Simulation summary

Calculations on MgCoSb₂ (P3) with r2SCAN+rVV10 yield an enthalpy of formation of -0.14 eV/atom.
Calculations on MgNbSe₃ (P1̄) with r2SCAN+rVV10 yield an atomic volume of 22.4 Å3/atom.
Calculations on TaPtTe3 (P21/m) with r2SCAN+rVV10 yield a ρ_calc of 9.76 g cm⁻³, an energy relative to competing phases of 81 meV atom⁻¹, a cohesion energy of 4.78 eV/atom and a D(EF) of 0.37 per eV per atom.
Calculations on ilmenite-type CuVO₃ (R3̄) with derived from r2SCAN and from the RPA on formation and cohesion (on r2SCAN's orbitals) yield a RPA–DFT formation energy discrepancy of 0.11 eV/atom.
Calculations on Co₂Ni₄B (Pbcm) with r2SCAN yield an atomic volume of 9.9 Å3/atom.
Calculations on Ca₄NiO₅ (R3̄m) with r2SCAN+U (remark: the magnetic order is undecided) yield a largest local moment of 1.70 μB, a saturation magnetization of 0.18 T and a ferromagnetic stabilization energy relative to the lowest competing magnetic order of 0.0 meV per magnetic atom.
With r2SCAN+U, we obtain for Al₂VO₄ (P2₁/m) a largest local moment of 2.09 μB, a saturation magnetization of 0.00 T and a ferromagnetic stabilization energy relative to the lowest competing magnetic order of -284 meV per magnetic atom.
Calculations on Co₅Si₃ (I4/mcm) with r2SCAN yield an enthalpy of formation of -0.29 eV/atom.
With HSE06, we obtain for CrRh₃O₆ (P2₁/c) a largest local moment of 2.44 μB, a saturation magnetization of 0.00 T and a ferromagnetic stabilization energy relative to the lowest competing magnetic order of -6 meV per magnetic atom.
Calculations on Pb₃O₂ (P2₁/m) with r2SCAN+rVV10 yield an atomic volume of 22.5 Å3/atom.
Calculations on the (001) surface plane of CrFe₂P₃ (P2₁/c) with r2SCAN yield a surface energy σ of 1.74 J/m².
Experiment gives AlPO4 (hexagonal, P3121) a formation enthalpy of -1734 kJ/mol (298.15 K). With r2SCAN, we obtain for AlPO₄ (P2₁/c) an enthalpy of formation of -2.83 eV/atom.
Calculations on VCu3P2 (Pmc21) with r2SCAN+rVV10 yield an atomic volume of 13.1 Å3/atom.
Calculations on MgNb₂RuSe₆ (P2/m) with r2SCAN+rVV10 (remark: the magnetic order is undecided) yield a magnetic moment of 0.00 μB per atom.
With r2SCAN, we obtain for La₅Cu₄GaAl₁₅ (I4) a shear modulus μ of 56 GPa and a Young modulus of 137 GPa.
Calculations on o'-P₂O₅ with a fit to the RPA's screening (on r2SCAN's bands) yield a range-separation parameter of 1.43 Å⁻¹.